Simulation summary

1. rhombohedral AlLiPI in R3m, #160: r2SCAN+D3(BJ) (remark: doubtful) DOS within ~0.2 eV of EF 0.057 states/eV per atom
2. hexagonal Cd3Sc(0001) surface in P6_3/mmc, #194, 7.2 Å slab: r²SCAN (remark: doubtful) DOS within ~0.2 eV of EF 0.407 states/eV per atom
3. PtNiSi2 in Pmc21, (010) surface, 5.9 Å film: GGA-PBE DOS within ~0.2 eV of EF 0.637 states/eV per atom
4. tetragonal RuCePO in P4/nmm, #129: GGA-PBEsol (remark: doubtful) DOS within ~0.2 eV of EF 1.013 states/eV per atom
5. rhombohedral AlCo(10-10) surface in R-3m, #166, 6.2 Å slab: GGA-PBEsol DOS within ~0.2 eV of EF 0.990 states/eV per atom, spin polarization near EF -30.48 %, maximum local spin moment 1.008 μB
6. tetragonal Au4Ti(110) surface in I4/m, #87, 13.7 Å slab: WC DOS within ~0.2 eV of EF 0.546 states/eV per atom
7. FeNi, film with its surfaces parallel to the (101) planes, around 10 Å thick, {111} surface in the parent cubic setting: GGA-PBE DOS within ~0.2 eV of EF 0.869 states/eV per atom, spin polarization near EF -57.91 %, maximum local spin moment 2.749 μB
8. 2H-TaS2 in P6_3/mmc, #194, 2D sheet, 1L: r2SCAN+D3(BJ)-ATM DOS within ~0.2 eV of EF 0.724 states/eV per atom
9. orthorhombic Co3Ir2(001) surface in Immm, #71, 12.9 Å slab: BLYP DOS within ~0.2 eV of EF 1.479 states/eV per atom, spin polarization near EF -27.32 %, maximum local spin moment 1.672 μB
10. orthorhombic Ni2Pd4Si3 in Amm2, #38: GGA-PBE DOS within ~0.2 eV of EF 0.229 states/eV per atom
11. hexagonal MoPH(11-20) surface in P-6m2, #187, 4.5 Å slab: GGA-PBE DOS within ~0.2 eV of EF 0.397 states/eV per atom
12. RuNiAl6 in P-6m2, (11-20) surface, 8.4 Å film: r²SCAN DOS within ~0.2 eV of EF 0.294 states/eV per atom
13. orthorhombic ordered NiGe0.5Si0.5(010) surface in Pmn2_1, #31, 5.3 Å slab: GGA-PBE DOS within ~0.2 eV of EF 0.639 states/eV per atom
14. CuAl2-type CrSb2 in I4/mcm, #140: r²SCAN DOS within ~0.2 eV of EF 0.620 states/eV per atom, spin polarization near EF 19.28 %, maximum local spin moment 3.252 μB [measured: CrSb2 (phase not stated): ordered moment = 1.94 μB (for Cr, 4 K, neutron diffraction)]
15. HfZr2NbN4 in P-6m2, (11-20) surface, 4.6 Å film: GGA-PBEsol DOS within ~0.2 eV of EF 0.752 states/eV per atom
16. orthorhombic Ta2C(001) surface in Pbcn, #60, 10.7 Å slab: RPBE DOS within ~0.2 eV of EF 0.504 states/eV per atom